formula & space group & case & method & calculated band gap Eg [eV] & expt. \\
\hline
MgSc5Ni4 (110) & P4/mmm & 8.9-Å-thick slab & r2SCAN+rVV10 & 0.0 & - \\
TlCO2H & Pnna & - & HISS+SOC & 4.9 & - \\
Sb4SeTe5 & P2/m & sheet, 2 layers & HSE06+D3(BJ) & 0.7 & - \\
CsRbIn2As2O & Cm & - & hybrid DFT (HSE06) & 1.6 & - \\
CuTiGe & P63mc & (11-20) surface, 6.1 Å film & WC & 0.0 & - \\
ordered CdS0.6Se0.4 (100) & Imm2 & 8.4-Å-thick slab & mTASK & 3.1 & - \\
CsTl3K4S4 & Pm & - & DFT (PBEsol) & 1.6 & - \\
CaZn4Al2 & I4/mmm & (101) surface, 12.3 Å film & optB86b-vdW & 0.0 & - \\
Mg8Pd2Sn3 (100) & Cmmm & 13.0-Å-thick slab & r2SCAN+rVV10 & 0.0 & - \\
Sr4Sn2Bi5 & P2/m & (001) surface, 9.9 Å film & hybrid DFT (HSE06) & 0.0 & - \\
AgBi2S3F (010) & P2_1/m & 9.8-Å-thick slab & DFT (r2SCAN) & 1.4 & - \\
Ni2SnSb & - & slab model of the (010) surface, approximately 10 Å thick, indexed in the ordered unit cell, with Au on the outermost Sn sites & DFT (PBEsol) & 0.0 & - \\
MgSn2Sb2 (100) & Cmc2_1 & 4.7-Å-thick slab & hybrid DFT (HSE06) & 0.7 & - \\
IrNi2 (001) & I4/mmm & 15.4-Å-thick slab & HSE12 & 0.0 & - \\
BaYPd2Ga2 & P-3m1 & - & hybrid DFT (HSE06) & 0.0 & - \\
Co2PtPd & P4/nmm & - & hybrid DFT (HSE06) & 0.0 & - \\
MnFeCoNi (100) & I-4m2 & 3.5-Å-thick slab & HSEsol & 0.0 & - \\
ZrInTe (100) & I4/mmm & 8.0-Å-thick slab & r2SCAN+SOC & 0.0 & - \\
ordered Cd0.25Hg0.75Te & R3m & - & DFT (LDA) & 0.0 & - \\
Cr4AuGeC2 (11-20) & P-6m2 & 7.2-Å-thick slab & DFT (PBEsol) & 0.0 & - \\
Ca2LaNi (110) & P4mm & 7.5-Å-thick slab & DFT (PBEsol) & 0.0 & - \\
Sc5ZrRh6 & Cmmm & - & v2-sregTM & 0.0 & - \\
GaS & Amm2 & - & HLE17 & 2.3 & GaS (P63/mmc): band gap 2.53 eV \\
Ag2HgSiS4 & Pmn2_1 & - & hybrid DFT (HSE06) & 1.7 & - \\
CoPdNi2 (100) & I-4m2 & 3.6-Å-thick slab & PBEsol+DMFT & 0.0 & - \\
Ti3Si2 & P4/mbm & - & vdW-DF-cx & 0.0 & - \\
HfPd4In3 & I4/mmm & - & HISS & 0.0 & - \\
Zr2SSeTe2 & Pm & freestanding sheet, thickness 1 layer & HISS+SOC & 0.3 & - \\
Ta2WC3 (110) & I4/mmm & 8.8-Å-thick slab & MVS & 0.0 & - \\
V4TiNbGa4 & P4/m & - & HSE12s & 0.0 & - \\
SrCo2GeN (100) & Cmcm & 7.8-Å-thick slab & hybrid DFT (HSE06) & 0.0 & - \\
HfGeN2O & Cc & - & DFT (PBEsol) & 3.3 & - \\